Calculated properties

an interstitial O atom near the interface of a SiO2 layer on Si(110) (1.7 Å into the Si from interface 1, bonded to 2 Si at charge 0, bonded to 2 Si at charge -2) was studied in DFT-r2SCAN (remark: one site in one model; one charge is only metastable; its rebonding leaves an atom further out short of a bond; the defect moves or rebonds away from this site; its depth differs with its charge; the same calculation in HSE06 missed its lab check), where its thermodynamic charge-state transition energy (0/-1) from the top of the silicon valence band equals 3.52 eV and its thermodynamic charge-state transition energy (0/-2) from the top of the silicon valence band equals 2.12 eV.